{"compound": "IGZO", "space_group": "P2/m", "system": "Au dopant on a Ga site, host with row-type Ga–Zn order, defect in charge state q = 0", "method": "DFT (r2SCAN)", "In Bader charge (mean of 2 atoms, 3.6 Å from defect centre) [e]": 1.94, "Zn Bader charge (one atom, 3.7 Å from the defect center) [e]": 1.32, "O Bader charge (one atom, 4.2 Å from the defect center) [e]": -1.31, "O Bader charge (one atom, 4.3 Å from the defect center) [e]": -1.31}
{"compound": "bixbyite In2O3", "space_group": "Ia-3", "system": "Mg on In's site next to Si on In's site, charge 0, on the In site with 6 O at 2.13 to 2.23 Å", "method": "DFT (r2SCAN)", "In Bader charge (one atom, 4.6 Å from the defect center) [e]": 1.93, "In Bader charge (one atom, 5.7 Å from the defect center) [e]": 1.92}